{"compound": "hydroxylated (101) surface of α-cristobalite SiO2 with 4.9 single silanol groups nm⁻²", "system": "etch step (*CH2)(*O)2SiF + H(g) → (*O)2SiHF + *CH2• (H• breaking the Si-C back bond, from the Si side; CH2 in place of one of the site's O neighbours), 1.63 nm² cell", "method": "ωB97M-V//r²SCAN+rVV10 with a CCSD(T) cluster correction", "remark": "not checked against measurements", "adsorption energy before reaction (negative if bound) [eV]": 0.01, "reaction energy (from the separated reactants to the product) [eV]": 0.41}
{"compound": "second TS in the Sc-N bond-breaking reaction of the ScN model cluster Sc(OH)2(H2O)-NHSc(OH)2(H2O) with HF2⁻(aq)", "system": "3 further explicit waters, etchant at 1 mol/L, a path on which the metal first binds the new group; at this point: Sc-F forms", "method": "ωB97M-V/SMD//B3LYP-D4", "Sc-N Wiberg bond order (bond to the leaving group)": 0.52, "intrinsic atomic orbital charge on the central Sc [e]": 1.44, "intrinsic atomic orbital charge on the leaving N [e]": -1.02, "Sc-F Wiberg bond order (forming bond)": 0.09}
{"compound": "aqueous [Co(SO4)(H2O)5]⁺/[Co(SO4)(H2O)5] redox couple", "system": "ligand, in any protonation state: sulfate", "method": "ωB97M-V/SMD//B3LYP-D4 with no outer waters and a literature proton hydration energy", "remark": "this method missed its lab check; the method's mean absolute error on like measurements is 0.49 V", "standard reduction potential vs SHE [V]": 2.34}
{"compound": "substitutional nitrogen impurity (N_O) in an amorphous oxide of In and Ga in the atomic ratio 1:1", "system": "at an O site originally bonded to Ga at 1.81 Å, In at 2.05 Å, In at 2.21 Å", "method": "HSE06 (relaxed in HSE06)", "remark": "a learned potential made the glass; not checked against measurements, and a related check on crystals missed; one site in one model", "effective correlation energy U [eV]": -0.19}
{"compound": "the reaction SiHN(C(CH3)(NCH3))(CH3)* → SiN(C(CH3)(NCH3))(CH3)* + H* on Co(0001)", "method": "r²SCAN+rVV10//rev-vdW-DF2", "remark": "not checked against measurements", "reaction energy (each species adsorbed separately) [eV]": -0.38}
{"compound": "gaseous ZnCl(NEt2)⁻", "system": "doublet, anion of: chloro(diethylamido)zinc", "method": "ωB97X-D3(BJ)", "Hirshfeld charge on the Zn atom [e]": 0.08, "Hirshfeld charge on the Cl atom [e]": -0.51, "Hirshfeld charge on the diethylamido ligand [e]": -0.57, "Hirshfeld spin population on the Zn atom": 0.76, "Hirshfeld spin population on the Cl atom": 0.08, "Hirshfeld spin population on the diethylamido ligand": 0.15}
{"compound": "the reaction IrF6* + Si* → IrF5* + SiF* on Ir(211)", "method": "r²SCAN+rVV10//rev-vdW-DF2", "remark": "this method puts whole depositions too far uphill", "reaction energy (each species adsorbed separately) [eV]": -3.13}
{"compound": "low-density a-InGaZnO4 model with ρ = 4.75 g·cm⁻³", "system": "O atom (bonded to 1 In, 1 Ga and 1 Zn at 1.83 to 2.04 Å), defect-free, quenched sample 2", "method": "LAK on r²SCAN geometries", "remark": "such values missed their lab check; a learned potential made the glass", "quadrupole coupling C_Q of ¹⁷O [MHz]": 4.93}
{"compound": "scission of surface-bound MoO2(C2H4)I into surface-bound MoO2I and C2H4 on Mo(110)", "method": "harmonic transition-state theory on optB88-vdW//rev-vdW-DF2", "remark": "the same calculation in rev-vdW-DF2 missed its lab check on barriers", "log10 of the forward rate constant in s⁻¹ (200 °C)": 6.5, "log10 of the forward rate constant in s⁻¹ (300 °C)": 7.7, "log10 of the forward rate constant in s⁻¹ (400 °C)": 8.5}
{"compound": "the aqueous equilibrium [NbO(O2)2(H2O)2]⁻ ⇌ [NbO(O2)2(OH)]²⁻ + H2O + H⁺", "system": "ligand, in any protonation state: peroxide", "method": "ωB97M-V/SMD//B3LYP-D4 with 12 explicit outer waters plus a DLPNO-CCSD(T) correction found without them", "remark": "the same calculation in ωB97M-V/SMD missed its lab check; the method's mean absolute error on like measurements is 1.9 log units", "pKa at 25 °C": 6.8}
{"compound": "gas-phase dissociative ionization e⁻ + W(iPr)Cl5 → W(iPr)Cl4⁺ + Cl + 2 e⁻", "method": "PBE0-D3(BJ)//ωB97X-D3(BJ)", "remark": "not checked against measurements; a ground state's spin is unsure", "thermochemical threshold energy at 0 K [eV]": 9.85}
{"compound": "bare RuAl(110)", "system": "F atom (bonded to C; one of 2 alike) of intact adsorbed CF2, coverage 1.00 per nm²", "method": "r²SCAN ΔSCF on r²SCAN+rVV10 geometries", "remark": "not checked against measurements; at best metastable, as a reacted form is lower", "core-level F 1s binding-energy shift (relative to F bonded to C in gaseous CF2, after adding the adsorbate-free surface's work function) [eV]": -5.48, "initial-state part of the F 1s shift (relative to F bonded to C in gaseous CF2, after adding the adsorbate-free surface's work function) [eV]": -1.58, "final-state (screening) part of the F 1s shift (relative to F bonded to C in gaseous CF2, after adding the adsorbate-free surface's work function) [eV]": -3.90}
{"compound": "B-doped wurtzite GaN with B on 4.17% of cation sites", "system": "(0001) film at -2% biaxial strain, one quasi-random Ga46B2N48 cell", "method": "PBEsol", "remark": "not checked against measurements", "lattice constant a [Å]": 3.093, "lattice constant c [Å]": 5.195}
{"compound": "1T-CNb2S2", "system": "r2SCAN structure", "method": "r²SCAN+SOC", "remark": "without dispersion, so weakly bound layers or chains may lie too far apart", "mean Fermi velocity [×10⁵ m/s]": 5.92}
{"compound": "gaseous CF3CHFCF3", "system": "name: 1,1,1,2,3,3,3-heptafluoropropane", "method": "ωB97X-D3(BJ)", "Hirshfeld charge on each F atom [e]": -0.07, "Hirshfeld charge on each C atom that bears no H [e]": 0.20, "Hirshfeld charge on the CH group [e]": 0.07}
{"compound": "cluster of 2 Re atoms on Si(111) terminated by a single H on each top Si atom", "system": "lowest form found, including any reaction with the surface", "method": "PBEsol", "remark": "the same calculation in r2SCAN+rVV10 missed its lab check; it reacts with the surface, and a lower structure may well be missing", "binding energy per atom against isolated adatoms (positive if bound) [eV]": -0.25, "energy per atom relative to the bulk metal [eV]": 3.11, "binding energy per atom against free atoms (positive if bound) [eV]": 5.67}
{"compound": "bare GaAs(110)", "system": "recoil ejection of As from the surface, kick along the outward normal to the As atom, which has 3 As-Ga bonds to the surface and is outermost, 1.35 nm² cell at 0 K, one trajectory after a recoil of 7.916 eV", "method": "r²SCAN molecular dynamics", "force pulling the As back (at 152.2 fs) [eV/Å]": 0.59, "force pulling the As back (at 206.05 fs) [eV/Å]": 0.20}
{"compound": "surface decomposition of Al(CH3)BrCl* to Al(CH3)Cl* + Br* on the Al termination of Al3Ti(110)", "method": "rev-vdW-DF2", "remark": "this method puts whole depositions too far uphill", "reaction energy (each species adsorbed separately) [eV]": 0.14}
{"compound": "wurtzite GaN", "space_group": "P63mc, No. 186", "system": "As_{N}-V_{N} associate, in the lowest form on its migration path", "method": "r2SCAN", "remark": "a rival form or path lies close; not checked against measurements", "relaxation volume (charge +1, Fermi level at the valence band top) [Å³]": 16.0, "relaxation volume (charge +1, Fermi level at the conduction band bottom) [Å³]": 21.7}
{"compound": "bare W(110)", "system": "reaction HfI4 → HfI3* + I* at a full inhibitor layer of acetylacetone (enol) (bound by Hacac → C5H7O2* + ½ H2; 2.7 per nm²), 1.48 nm² cell, gas at 10 Pa", "method": "transition-state theory on optB88-vdW//r²SCAN+rVV10", "remark": "not checked against measurements; from a constrained structure, not a true saddle; with estimated vibrations", "log10 of the rate constant of the reaction from the adsorbed state in s⁻¹ (250 °C)": -4.2}
{"compound": "gas-phase dissociation Hf(OMe)4(CO)⁻ → Hf(OMe)4⁻ + CO", "method": "ωB97M-V//ωB97X-D3(BJ)", "remark": "not checked against measurements", "dissociation energy at 0 K [eV]": 1.20}
{"compound": "S-for-P substitution in suspended monolayer black phosphorus", "method": "r²SCAN+rVV10", "remark": "not checked against measurements", "formation energy when neutral (from α-S and black P) [eV]": 0.80, "formation energy when neutral (with P from the monolayer itself and the rest from the elements) [eV]": 0.89}
{"compound": "electron-attachment-induced fragmentation of vapor-phase NH2Cl into NHCl⁻ and neutral H", "method": "CCSD(T)//ωB97X-D3(BJ)", "remark": "not checked against measurements", "thermochemical threshold energy at 0 K [eV]": 2.62}
{"compound": "diamond-cubic Ge", "system": "P_{Ge}-Si_{Ge} associate, at the measured lattice, charge +1, atom: Si with 1 P at 2.35 Å and 3 Ge at 2.42 Å, part of the defect", "method": "PBEsol ΔSCF on r²SCAN geometries", "remark": "such values missed their lab check; one k-point can split like atoms by about 0.3 eV; the frozen core may make Si's shifts 10 to 20% too large", "core-level Si 2p binding-energy shift (relative to Si on Ge's site at charge 0) [eV]": 0.60}
{"compound": "amorphous In-Ga-Zn oxide (In:Ga:Zn = 3:1:2)", "system": "O atom (bonded to 3 In and 1 Zn; 2.82 Å from the defect) at interstitial H (charge +1; as a hydroxyl; nearest metals Zn at 2.3 Å, Ga at 2.4 Å, Zn at 2.7 Å, In at 2.8 Å and Ga at 2.9 Å)", "method": "r2SCAN", "remark": "not checked against measurements; a learned potential made the glass; without the cell's charged background, about 0.2 eV higher per unit of positive charge; with the core hole its sign may differ", "initial-state O 1s binding-energy shift (relative to its element's mean in the defect-free film) [eV]": 0.27, "initial-state O 1s binding-energy shift (relative to the same atom without the defect) [eV]": 0.05}
{"compound": "H3PO4-aided reaction of SiF3-N(SiH3)2 (SiN cluster model) with liquid water to break the Si-N bond", "system": "3 further explicit waters, etchant at 1 mol/L, associative path", "method": "B3LYP-D4/C-PCM", "remark": "this method missed its lab check; a lower path may exist; ωB97M-V's Si-N barriers are far below those from measured etch rates", "Gibbs energy rise at 25 °C (between the two points that set ωB97M-V's barrier) [kJ/mol]": 32.7}
{"compound": "cyclo[C(CH(CH3)2)CH(O)CHC(CH2)CHCH](ads) → cyclo[C(C(CH3)2)CH(O)CHC(CH2)CHCH](ads) + H(ads) on Ru(0001)", "method": "harmonic transition-state theory on rev-vdW-DF2", "remark": "this method missed its lab check on barriers", "log10 of the forward rate constant in s⁻¹ (200 °C)": 6.4, "log10 of the forward rate constant in s⁻¹ (300 °C)": 7.6, "log10 of the forward rate constant in s⁻¹ (400 °C)": 8.4, "log10 of the backward rate constant in s⁻¹ (300 °C, per site at unit coverages)": 6.6}
{"compound": "wurtzite ZnO", "space_group": "P63mc", "system": "N on O's site next to a vacancy of Zn, charge 0, spin 1/2, about C1 symmetry, nucleus: O with 4 Zn at 1.92 to 1.99 Å, 2.79 Å from the atom with the most spin", "method": "PBEsol on HSE06 geometries", "remark": "this charge is never the stable one", "isotropic ¹⁷O hyperfine coupling a [MHz]": -0.65, "axial ¹⁷O hyperfine coupling b (A∥ = a + 2b) [MHz]": -3.35, "quadrupole coupling eQVzz/h of ¹⁷O [MHz]": -0.91, "net spin on the atom (in its Voronoi cell) [electrons]": 0.018}
{"compound": "tetragonal (P42/nmc) ZrO2 with Si on 6.25% of the cation sites", "system": "clamped to the polar phase's (111) plane at +2% biaxial strain, in its own lowest orientation, one quasi-random Zr30Si2O64 cell", "method": "HSE06 on r²SCAN+rVV10 geometries", "remark": "the same calculation in r2SCAN+rVV10 missed its lab check; the tetragonal cell is distorted, and is tetragonal only on average", "energy relative to the monoclinic film [meV per formula unit]": -50.3}
{"compound": "the gas-phase reaction B(NEt2)3 → B(NHEt)(NEt2)2 + C2H4", "method": "ωB97M-V//PBE0-D3(BJ)", "remark": "not checked against measurements", "reaction enthalpy at 298 K [kJ/mol]": 73.1, "Gibbs energy of reaction at 298 K and 1 bar [kJ/mol]": 18, "Gibbs energy of reaction at 500 K and 1 bar [kJ/mol]": -21, "Gibbs energy of reaction at 700 K and 1 bar [kJ/mol]": -61}
{"compound": "tungsten at the coincidence interface of rhodium (111) with silicon-terminated 3C-SiC(111)", "system": "one solute atom per 0.75 nm², matched at 4:3 surface cells, rotated by 30°, SiC strained by 0.7% and 0.7%", "method": "RPBE", "remark": "the same calculation in r2SCAN missed its lab check; an idealized interface, with no sites tried inside the SiC; the conductor would break within itself first; includes a transfer of charge that parted faces wouldn't have", "Rice-Wang change in the work of separation per solute atom (negative if embrittling) (solute on the SiC fracture surface) [eV]": 3.29}
{"compound": "first transition state in the aqueous cleavage of the B-O bond of B(OH)2-OSi(OH)3 (a cluster model of borosilicate glass) by acid hydrolysis with H3O⁺", "system": "no further explicit waters, etchant at 1 mol/L, associative path; at this point: B-O forms", "method": "B3LYP-D4/C-PCM", "B-O distance (bond to the leaving group) [Å]": 1.493, "magnitude of the imaginary frequency [cm-1]": 237, "B-O distance (forming bond) [Å]": 1.974, "angle between the forming bond and the bond to the leaving group [degrees]": 94}